Calculated properties

Within r2SCAN+rVV10, the reaction O-H* + O-Ti(C5Me5)(OMe)2* → (O)2Ti(C5Me5)(OMe)* + MeOH (later ligand exchange; following O-H* + Ti(C5Me5)(OMe)3 → O-Ti(C5Me5)(OMe)2* + MeOH; the grafted Ti is bonded to one O of the surface) on OH-covered a-SiO2 with 4.1 OH sites per nm² (1.45 nm² supercell) (remark: may be largely strain; one patch of a glass that a learned potential made) is found to have a zero-point correction to the reaction energy (to the separated products) of -0.04 eV.